ScNbGa2 in P4/mmm; PBE+D2 (remark: doubtful: it includes the strain energy of another functional's geometry); formation energy: -0.35 eV per atom
WSnO4 in Pnna; DFT-LDA; formation energy: -2.34 eV per atom [lab value: WSnO4 (phase not stated): formation enthalpy -1163 kJ/mol (298 K)]
BiSbSTe2 in R3m; DFT (r2SCAN) (remark: doubtful: it includes the strain energy of another functional's geometry); formation energy: -0.24 eV per atom
Al2PAs in R3m; DFT (PBEsol); formation energy: -0.50 eV per atom
TaSbCl in P3m1; PBE+D3(BJ); formation energy: -0.41 eV per atom
Ca2YCr3O8 in P4/mmm; PBE+U; formation energy: -2.80 eV per atom
Cd3S2Te in I-4m2; PET-OMAD-S (machine-learned potential); formation energy: -0.52 eV per atom
CSn3O8 in R3m; MACE-MPA-0 (machine-learned potential); formation energy: -1.12 eV per atom
Ru2AsS in Pmm2; DFT (PBEsol) (remark: doubtful: it includes the strain energy of another functional's geometry); formation energy: -0.03 eV per atom
Li2CdSnS4 in I-42m; PET-OMat-S+D3(BJ) (machine-learned potential); formation energy: -0.96 eV per atom
MgZn4SnO6 in P3m1; DFT (PBE); formation energy: -1.51 eV per atom
CuAlO2 in R3m; DFT-LDA; formation energy: -1.93 eV per atom
CoPt2Cu in R-3m; DFT (PBEsol) (remark: doubtful); formation energy: -0.08 eV per atom
Nd3Mn6Al2 in I-42m; DFT (PBE); formation energy: 0.00 eV per atom
ReAsF in P-6m2; PBE+D3(BJ); formation energy: -0.11 eV per atom
Fe2Co2PdNi3 in Pmm2; DFT (PBEsol); formation energy: -0.03 eV per atom
Li2MgSb in P4/mmm; PBE+D3(BJ); formation energy: -0.47 eV per atom
YPdIn in F-43m; DFT-LDA; formation energy: -0.70 eV per atom
Mg3Zn4O7 in R3m; SevenNet-l3i5 (machine-learned potential); formation energy: -1.93 eV per atom
Li7SbO6 in R3; RPBE (remark: doubtful: it includes the strain energy of another functional's geometry); formation energy: -1.68 eV per atom
BaAuInAs2 in P3m1; optB88-vdW; formation energy: -0.59 eV per atom
Ca2ZrSnO6 in P4/mmm; DFT (PBEsol); formation energy: -2.70 eV per atom
Pb2Ge3Si3 in Cm; PET-OMAD-S (machine-learned potential); formation energy: 0.20 eV per atom
In6N5P in P3m1; PET-OMat-S (machine-learned potential); formation energy: 0.07 eV per atom